Calculated properties

slab model of the orthorhombic Pbcn ZrO2 (010) surface (free-standing, 5 cation layers), indexing cell: 5.0 × 5.6 × 5.2 Å, adsorbates: none; r²SCAN+rVV10 (remark: not checked against measurements; the Pbcn crystal isn't quite a minimum; it may have no barrier to the lower form; only metastable; the k-mesh can miss a band edge); electron affinity (from the bulk band edge, face with the higher vacuum level) 0.12 eV; electron affinity (from the bulk band edge, face with the lower vacuum level) 0.08 eV
a free-standing (111) film of 5 cation layers cut from monoclinic (P21/c) Hf0.5Zr0.5O2, Hf and Zr in alternate planes, bare; one-shot HSE06 on r²SCAN+rVV10 orbitals and geometries (remark: not checked against measurements; the k-mesh can miss a band edge); electron affinity (from the bulk band edge, mean of both faces) 2.56 eV
slab model of the orthorhombic Pca21 HfO2 (111) surface (free-standing, 4 cation layers), polar axis [001], positive face: F⁻ added, negative face: O → F, 1 each per 45 Å²; one-shot HSE06 on r²SCAN+rVV10 orbitals and geometries (remark: not checked against measurements; the k-mesh can miss a band edge); electron affinity (from the bulk band edge, polarization's positive face) 2.45 eV; electron affinity (from the bulk band edge, polarization's negative face) 1.86 eV